Simulation summary

1. PtRhSb2 (P-3m1): r²SCAN field gradient Vzz (Rh) -1.65 ×10²¹ V/m², field gradient Vzz (Pt) -11.3 ×10²¹ V/m², field gradient's asymmetry (Pt) 0.00